{"formula": "Ba3TlN", "sg": "P63/mmc", "xc": "DFT (PBEsol)", "total magnetic moment per atom [μB/atom]": 0.00}
{"formula": "RbInO2", "sg": "R-3m", "xc": "DFT (r2SCAN)", "total magnetic moment per atom [μB/atom]": 0.00}
{"formula": "dilead oxycarbonate", "sg": "P212121", "xc": "DFT (r2SCAN)", "total magnetic moment per atom [μB/atom]": 0.00}
{"formula": "LiMgRuGa", "sg": "F-43m", "xc": "DFT (PBE)", "total magnetic moment per atom [μB/atom]": 0.00}